{"compound": "*CH3CH2OH → *CH2CH2OH + *H on CO*-precovered Ru(0001), 9.8 CO* nm⁻²", "system": "A = 1.02 nm²", "method": "harmonic transition-state theory on RPBE//rev-vdW-DF2", "remark": "any barrier to entering the layer is left out", "log10 of the reaction probability per collision from the gas (300 °C, if the layer doesn't block it)": -21.0}
{"compound": "the reaction RhCl(PF3)2* → RhCl(PF3)* + PF3* on Rh(111) precovered with 23.5 B per nm²", "system": "1.57 nm² cell", "method": "harmonic transition-state theory on optB88-vdW//rev-vdW-DF2", "remark": "the same calculation in rev-vdW-DF2 missed its lab check on clean surfaces' barriers; the layer has a lower arrangement that the search missed; the barrier may be far too high, as the path may not begin at the reactant's lowest pose; the surface itself rearranges; the search may have missed a lower arrangement of the layer; may be too fast, as any rise to the separated fragments isn't counted", "log10 of the reaction probability per collision from the gas (300 °C)": 0.0}